When a thin film exposing the (110) face of InAs (about 9 Å thick, with N for the outermost As) is calculated with HSEsol, the E_vac − E_VBM is 5.31 eV. When an isolated sheet of ScBiSSeTe is calculated with r2SCAN meta-GGA, the m_e* is 0.42 m₀. We ran GGA-PBE on Si2GeC in Pm and found that its atomic volume is 15.7 Å³ per atom. We ran PBEsol+D3 on a (11-20)-oriented InGaAsSb surface in R3m (8.8 Å film) and found that its E_vac − E_VBM is 4.66 eV. When Ti_Hf (site 3 of 5) in Hf5VC2N4 in Cm (1 in 15) is calculated with r2SCAN meta-GGA, the N(E) within ~0.4 eV of E_F is 0.237 states/eV per atom, the spin polarization near the Fermi level is -10.86 %, the total spin magnetic moment of the cell is 3.345 Bohr magnetons and the highest spin moment of any atom is 1.474 Bohr magnetons. We ran GGA-PBE on a (100)-oriented GeSi2 surface in I-4m2 (5.9 Å film, hydrogen-capped) and found that its electron affinity (EA) is 3.31 eV. When a (001)-oriented rock-salt AlAs surface in Fm-3m (10.5 Å film) is calculated with LDA (VWN) (remark: doubtful: it includes the strain energy of another functional's geometry), the γ_surf is 0.57 J/m2. We ran DFT-LDA on an isolated sheet of SnPtS2Se2 in Pm (3 layers) (remark: doubtful: it includes the strain energy of another functional's geometry) and found that its cleavage energy E_cl is 0.29 J/m2. When ordered Hf0.5Zr0.5Se2 in P-3m1 (under +1.5% of biaxial strain in the (0001) plane) is calculated with rev-vdW-DF2, the cell parameter a is 3.784 angstrom and the cell length c is 12.25 angstrom. When C substituting for N (next to 3 Si) in Ge3Si3N8 in P-6 (12.5% C) is calculated with DFT-LDA (remark: doubtful), the total spin magnetic moment of the cell is 0.111 Bohr magnetons and the highest spin moment of any atom is 0.027 Bohr magnetons. We ran GGA-PBE on the (11-20) surface of NiAs-type PtSb in P63/mmc (4.2 Å film) and found that its work function φ is 4.05 eV. When N_O in α-LiGaO2 (1 in 14) is calculated with r2SCAN meta-GGA, the total spin magnetic moment of the cell is 1 Bohr magnetons and the highest spin moment of any atom is 0.529 Bohr magnetons.